DFT results

r2SCAN gives monoclinic Ga2SbB2P5 (Cm, No. 8) a calculated lowest direct bandgap of 0.898 eV.
HSE06 gives FrBiBr6 (R-3) a calculated lowest direct bandgap of 1.360 eV.
HISS predicts that orthorhombic YSc4GaN6 (Pmmm, No. 47) has a calculated lowest direct bandgap of 1.914 eV.
r2SCAN+rVV10+SOC gives BaPbLu4O8 (Amm2) (+3% biaxial strain in the (001) plane) a calculated lowest direct bandgap of 3.031 eV.